DFT results

Within r2SCAN, a Ga atom (bonded to 4 O at 1.82 to 1.88 Å) (the higher in coupling of 2 such) in a-InGaZnO₄ at a low density of 5.24 g/cm³ (defect-free, melt-quenched sample 5) (remark: such values missed their lab check; a learned potential made the glass) is found to have a ⁷¹Ga C_Q of 13.4 MHz and an asymmetry parameter η of the electric field gradient tensor of 0.55.
A Ga atom (bonded to 5 O; 3.75 Å from the defect) at an O vacancy (charge 0; the missing O was bonded to 3 Ga; nearest metals Ga at 1.3 Å, Ga at 1.7 Å, Ga at 3.0 Å, Ga at 3.2 Å and Ga at 3.3 Å) in amorphous Ga2O3 was studied in r2SCAN (remark: such values missed their lab check; a learned potential made the glass; includes a lasting rearrangement of the glass), where its ⁷¹Ga C_Q equals -17.3 MHz and its asymmetry parameter η of the electric field gradient tensor equals 0.57.